Calculated properties

[r²SCAN] SrTiPt2Al (No. 119), point defect Sn_Al, 1 in 5: D(E) averaged from about 0.4 eV below to about 0.4 eV above EF = 0.831 states/eV per atom
[r²SCAN] TmCo2Ge2 (No. 139): net magnetic moment μ = 0.31 Bohr magnetons per atom
[PET-OMat-S (machine-learned potential)] SrInP (P4/nmm): lowest zone-center optical phonon frequency (negative if imaginary) = 54.58 cm^-1
[GW (G0W0 from r2SCAN)] tetradymite-type Sb2SeTe2, point defect As_Sb, 3.85% As: calculated electronic gap between occupied and empty levels = 0.179 eV
[LDA] In3PAs2 (P21), neutral As vacancy (site 2 of 2), 24-atom cell, from the pure elements (remark: doubtful: it includes the strain energy of another functional's geometry): E_f = 2.54 eV
[GGA-PBEsol] CsRbY2Se4(11-20) surface (No. 187), 6.3 Å film: ionization energy = 4.01 eV
[HSE12] Mg2VI6 (No. 162), isolated sheet, 2 layers: calculated Eg = 4.51 eV
[rVV10] TiMoSeTe3 (No. 12), isolated sheet, 1 layer: calculated Eg = 0.00 eV
[r2SCAN+SOC] CaRh2GaSi (No. 129), point defect Zn_Ga, 1 in 6: D(E) averaged from about 0.4 eV below to about 0.4 eV above EF = 0.344 states/eV per atom
[r²SCAN] Sc3O (No. 182), point defect N_i^{0}, 24-atom cell, O-rich: E_f = -3.61 eV
[r²SCAN] Ga6P5Sb (No. 156): unit-cell parameter a = 3.922 Å, cell parameter along the c axis = 19.44 Å
[HSE] BeV2O6 (No. 5), point defect Be_i^{0}, 36-atom cell: maximum host-atom displacement = 1.217 Å
[PET-OMat-S (machine-learned potential)] La2Sc2BiSb (I4mm): incompressibility = 58 GPa
[r²SCAN] NaAuO2 (Cmcm): average volume per atom = 14.7 A^3/atom
[PET-OMat-S (machine-learned potential)] Nb3S (No. 5), point defect N_S, 1 in 8: substitution energy = 1.05 eV
[r2SCAN+rVV10+SOC] CsAuC2 (No. 123): average volume per atom = 28.6 A^3/atom
[sX-LDA] Mg2Si(100) surface (No. 129), 10.3 Å film (remark: doubtful): work function φ = 3.98 eV
[HSE] NaBaAgSnS4 (No. 82), point defect V_S^{0}, 32-atom cell, from the pure elements (remark: doubtful: it includes the strain energy of another functional's geometry): E_f = 1.67 eV
[optB88-vdW] In3GaAl3P7 (No. 160), point defect Hg_In (site 1 of 3), 1 in 9 (remark: doubtful: it includes the strain energy of another functional's geometry): substitution energy = 0.67 eV
[r²SCAN] Zr6CoSi2 (P31m): D(E) averaged from about 0.4 eV below to about 0.4 eV above EF = 0.999 states/eV per atom
[HSE] β-MnO2 (No. 136), point defect Fe_Mn, 1 in 8: net spin magnetization integrated over the cell = 1 μ_B, largest local spin magnetic moment μ_spin = 2.547 μ_B
[r²SCAN] Ti2WRu (No. 123): D(E) averaged from about 0.4 eV below to about 0.4 eV above EF = 0.788 states/eV per atom
[HSE] InGa2PAs2 (No. 156), point defect Se_P (site 2 of 2), 1 in 8: calculated width of the largest electronic gap close to EF = 0.297 eV, calculated electronic gap between occupied and empty levels = 0.000 eV
[r²SCAN] Ca4TiN4 (No. 2), point defect Bi_Ti, 1 in 4: unit-cell parameter a = 6.053 Å, b = 6.031 Å, cell parameter along the c axis = 9.051 Å, ⟨d⟩ from the doped site to its 4 NNs = 2.230 Å, volume change per atom = 2.364 %
[TM] Pd2Au7 (No. 162): D(E) averaged from about 0.4 eV below to about 0.4 eV above EF = 0.366 states/eV per atom
[r2SCAN+SOC] MoPd5CuAg (No. 42) (remark: doubtful: it includes the strain energy of another functional's geometry): mixing enthalpy with respect to I4/mmm MoPd5Ag2 and I4/mmm MoPd5Cu2 = 20.18 meV per atom
[HSE] Pt7Cu (No. 225), point defect Na_Cu, 1 in 4: D(E) averaged from about 0.4 eV below to about 0.4 eV above EF = 0.849 states/eV per atom
[GGA-PBEsol] Co3Ru3Ge2Si (No. 189) (remark: doubtful: the cell and its end members may not have kept one structure): mixing enthalpy with respect to P-62m Ru6Ge2Si and P-62m Co6Ge2Si = 27.27 meV per atom
[PET-OMat-S (machine-learned potential)] Fe4Co3Ni9 (No. 115): heat of formation = -0.07 eV/atom
[GGA-PBEsol] K2SCl6 (Fm-3m): incompressibility = 16 GPa
[optB86b-vdW+SOC] PtPd3Ni4 (I4/mmm), (100) surface, 3.8 Å film (remark: doubtful: it includes the strain energy of another functional's geometry): surface energy γ = 2.16 J/m²
[GGA-PBEsol] RhPt5Zn6 (P2/m), neutral Zn vacancy (next to 6 Pt, 2 Rh and 4 Zn), 24-atom cell, from the pure elements: E_f = 2.31 eV